| compound | case | theory | remark | initial-state Ga 1s binding energy relative to the average for gallium in the defect-free film [eV] | Ga 1s binding energy shift in the initial-state approximation, relative to the same atom without the defect [eV] |
|---|---|---|---|---|---|
| amorphous 2:2:1 indium-gallium-zinc oxide | Ga atom (bonded to 4 O and 1 H; to 4 O without the defect; 1.69 Å from the defect) at interstitial H (charge -1; as H on metal; nearest metals Zn at 1.7 Å, Ga at 1.7 Å, Ga at 3.1 Å, Ga at 3.4 Å and Zn at 3.5 Å) | DFT-r2SCAN | not checked against measurements; a learned potential made the glass; usually not the lowest form at this charge; without the cell's charged background, about 0.2 eV higher per unit of positive charge; with the core hole its sign may differ | 0.40 | 0.27 |
| low-density a-InGaZnO4 model with ρ = 5.53 g·cm⁻³ | Ga atom (with a share of the trapped electrons; neighbours O at 1.81, 1.83 and 1.97 Å; nearest metal Ga at 2.46 Å; 2.46 Å from the defect) at interstitial H (charge -1; as a hydroxyl; nearest metals Zn at 2.4 Å, Ga at 2.5 Å, In at 2.5 Å, In at 2.8 Å and Ga at 3.2 Å) | DFT-r2SCAN | not checked against measurements; a learned potential made the glass; metals trap two of the electrons, and in HSE06 such forms are almost never as stable as charge +1; includes a lasting rearrangement of the glass; without the cell's charged background, about 0.2 eV higher per unit of positive charge; with the core hole its sign may differ | 0.12 | 0.05 |
| amorphous In-Ga mixed oxide with a molar In-to-Ga ratio of 1:1 | Ga atom (neighbours O at 1.87, 1.90, 1.94 and 1.99 Å; H at 1.69 Å; nearest metal In at 3.10 Å; 1.69 Å from the defect) at interstitial H (charge -1; as H on metal; nearest metals Ga at 1.7 Å, In at 2.0 Å, In at 2.7 Å, Ga at 3.0 Å and In at 3.6 Å) | DFT-r2SCAN | not checked against measurements; a learned potential made the glass; usually not the lowest form at this charge; without the cell's charged background, about 0.2 eV higher per unit of positive charge; with the core hole its sign may differ | -0.35 | -0.50 |
| amorphous 2:1:2 indium-gallium-zinc oxide | Ga atom (bonded to 5 O; 2.75 Å from the defect) at an O vacancy holding one H (charge -1; as H on metal; the missing O was bonded to 1 In, 1 Ga and 2 Zn; nearest metals Ga at 1.5 Å, In at 1.9 Å, Zn at 2.2 Å, In at 3.0 Å and In at 3.6 Å) | DFT-r2SCAN | not checked against measurements; a learned potential made the glass; metals trap two of the electrons, and in HSE06 such forms are almost never as stable as charge +1; without the cell's charged background, about 0.2 eV higher per unit of positive charge; with the core hole its sign may differ | 0.07 | 0.33 |
| amorphous In-Ga-Zn oxide (In:Ga:Zn = 1:3:2) | Ga atom (bonded to 4 O; 2.86 Å from the defect) at interstitial H (charge -1; as a hydroxyl; nearest metals Ga at 2.4 Å, Zn at 2.7 Å, Ga at 2.9 Å, In at 3.1 Å and In at 3.2 Å) | DFT-r2SCAN | not checked against measurements; a learned potential made the glass; metals trap two of the electrons, and in HSE06 such forms are almost never as stable as charge +1; includes a lasting rearrangement of the glass; without the cell's charged background, about 0.2 eV higher per unit of positive charge; with the core hole its sign may differ | 0.00 | -0.01 |
| amorphous Ga2O3 | Ga atom (bonded to 4 O and 1 H; to 5 O without the defect; 2.04 Å from the defect) at an O vacancy holding one H (charge +1; as H on metal; the missing O was bonded to 3 Ga; nearest metals Ga at 1.7 Å, Ga at 2.0 Å, Ga at 2.0 Å, Ga at 2.9 Å and Ga at 3.1 Å) | DFT-r2SCAN | not checked against measurements; a learned potential made the glass; without the cell's charged background, about 0.2 eV higher per unit of positive charge; with the core hole its sign may differ | 0.47 | 0.56 |
| amorphous Ga-Zn oxide (Ga:Zn = 1:5) | Ga atom (bonded to 4 O; 3.76 Å from the defect) at an O vacancy (charge 0; the missing O was bonded to 1 Ga and 2 Zn; nearest metals Ga at 1.6 Å, Zn at 1.7 Å, Zn at 2.4 Å, Zn at 2.8 Å and Zn at 2.8 Å) | DFT-r2SCAN | not checked against measurements; a learned potential made the glass; with the core hole its sign may differ | -0.29 | 0.14 |
| amorphous In-Ga-Zn oxide (In:Ga:Zn = 1:2:1) | Ga atom (bonded to 4 O; 3.35 Å from the defect) at an O vacancy (charge +2; the missing O was bonded to 3 In; nearest metals In at 2.3 Å, In at 2.5 Å, In at 2.7 Å, Ga at 3.3 Å and Ga at 3.9 Å) | DFT-r2SCAN | not checked against measurements; a learned potential made the glass; without the cell's charged background, about 0.2 eV higher per unit of positive charge; with the core hole its sign may differ | -0.06 | 0.24 |
| amorphous 2:1:3 indium-gallium-zinc oxide | Ga atom (with a share of the trapped electrons; neighbours O at 1.89, 1.93 and 1.96 Å; nearest metal In at 2.83 Å; 1.55 Å from the defect) at an O vacancy (charge 0; the missing O was bonded to 1 In, 2 Ga and 1 Zn; nearest metals Ga at 1.5 Å, In at 1.9 Å, Zn at 2.0 Å, Ga at 2.4 Å and In at 3.2 Å) | DFT-r2SCAN | not checked against measurements; a learned potential made the glass; with the core hole its sign may differ | 0.14 | -0.01 |
| amorphous In-Ga mixed oxide with a molar In-to-Ga ratio of 1:5 | Ga atom (bonded to 5 O; 3.21 Å from the defect) at interstitial H (charge -1; as a hydroxyl; nearest metals Ga at 2.3 Å, Ga at 2.4 Å, In at 2.6 Å, Ga at 2.8 Å and Ga at 3.0 Å) | DFT-r2SCAN | not checked against measurements; a learned potential made the glass; metals trap two of the electrons, and in HSE06 such forms are almost never as stable as charge +1; without the cell's charged background, about 0.2 eV higher per unit of positive charge; with the core hole its sign may differ | -0.10 | -0.31 |
| amorphous In-Ga mixed oxide with a molar In-to-Ga ratio of 3:1 | Ga atom (neighbours O at 1.87, 1.91, 1.95, 1.95 and 2.04 Å; nearest metal In at 2.99 Å; 2.52 Å from the defect) at interstitial H (charge +1; as a hydroxyl; nearest metals Ga at 2.4 Å, In at 2.5 Å, Ga at 2.5 Å, In at 2.6 Å and In at 3.3 Å) | DFT-r2SCAN | not checked against measurements; a learned potential made the glass; without the cell's charged background, about 0.2 eV higher per unit of positive charge; with the core hole its sign may differ | -0.03 | 0.29 |
| amorphous 1:3:6 indium-gallium-zinc oxide | Ga atom (bonded to 4 O; 4.00 Å from the defect) at an O vacancy (charge +2; the missing O was bonded to 1 Ga and 3 Zn; nearest metals Zn at 2.2 Å, Ga at 2.5 Å, Zn at 2.6 Å, Zn at 2.7 Å and Zn at 3.4 Å) | DFT-r2SCAN | not checked against measurements; a learned potential made the glass; without the cell's charged background, about 0.2 eV higher per unit of positive charge; with the core hole its sign may differ | -0.16 | 0.10 |